First-principles data

[rev-vdW-DF2] trigonal platinum disulfide (#164), 2D sheet, 1 layer: conduction band minimum below the vacuum level = 4.68 eV
[DFT (LDA)] trigonal ordered TiSe₁.₅Te₀.₅ (#156), arsenic substituting for selenium (As_Se) (site 3 of 3), 1 in 12: ΔE_sub = 1.46 eV